Simulation summary

When SiF₄ on a fluorinated bixbyite In₂O₃(111) slab with 3.4 F in bridging sites per nm² (coverage 0.56 per nm², intact) is calculated with r2SCAN+rVV10 (remark: a bond of the surface opens), the shortest bond length between an F atom of the adsorbate and an In atom of the surface is 2.18 angstrom, the shortest bond length between an Si atom of the adsorbate and an O atom of the surface is 1.88 angstrom, the shortest bond length between an Si atom of the adsorbate and an F atom of the surface is 1.74 angstrom and the largest-magnitude change in Si-F bond length on adsorption (signed) is 0.158 angstrom.